Simulation summary

## Mn3Co4Ge in I4/mmm, face: (1 0 0)
r2SCAN results
surface energy of the lowest termination of (100): 1.61 J/m²
work function of the lowest termination of (100): 4.26 eV

## OsS2 (osmium(IV) sulfide) in Pnnm, (100) slab
r2SCAN results
surface energy: 1.7 J/m2

## MgHf3N in Cmcm, (041) surface
r2SCAN results
work function: 3.9 eV

## In2AlSb3 in I-4m2, interstitial S
the study of a defect (r2SCAN+rVV10, against HSE06's band edges) results
defect's formation energy in mid-gap, under the growth that favours it: 2.06 eV
interstitial's formation energy in mid-gap, from its element: 0.28 eV

## ScHf5N6 in C2/m
LDA results
volume: 11 Å³/atom

## Ti2MnCo5B2 in P4/mbm
r2SCAN results
energy of formation: -0.5 eV/atom

## In4SnS4 in Pa-3
r2SCAN, without spin-orbit coupling, over all directions results
mean electron mass: 0.19 m_e

## BaPd2Zn2 in I4/mmm, (103) surface
the study of a molecule's splitting in DFT (r2SCAN, on a path from the gas that only a learned potential relaxed) results
remark: on (103)
barrier to splitting gaseous H2S in r2SCAN: 0.00 eV

## W4Cr5 in I4/mmm
LDA results
bulk modulus: 309 GPa

## Ca4(CN2)N2 in Pnma
r2SCAN results
energy of formation: -1.0 eV/atom

## Ca3Au4In7 in C2/m
r2SCAN results
energy of formation: -0.6 eV/atom

## NaCu6O8(110) surface in Fm-3m
r2SCAN results
work function: 5.8 eV

## ScSeF in Cmcm
r2SCAN results
bulk modulus: 69 GPa

## ZrTe5 in Cmcm, no spin
r2SCAN+D4 results
volume: 34 Å³/atom

## HfAu3(001) surface in Pmmn
r2SCAN results
work function: 4.6 eV

## Ca4Ta2O9 in P-3c1
DD-r2SCANH with spin-orbit coupling results
excess of the least direct gap over the band gap by DD-r2SCANH: 0.00 eV